First-principles data

| compound | space group | case | method | remark | interatomic distance of the most elongated Al-O neighbor pair at 20% strain in compression [Å] | interatomic distance of the most elongated Al-O neighbor pair at 22% strain in compression [Å] | interatomic distance of the most elongated Al-O neighbor pair at 24% strain in compression [Å] | interatomic distance of the most elongated Al-O neighbor pair at 25% strain in compression [Å] | interatomic distance of the most elongated Al-O neighbor pair at 25.5% strain in compression [Å] |
|---|---|---|---|---|---|---|---|---|---|
| Al2O3 | No. 167 | α-Al2O3 structure type, compressed along [10-10] under uniaxial stress conditions | DFT-r2SCAN | past the first instability in r2SCAN | 1.928 | 1.944 | 1.967 | 1.986 | 2.040 |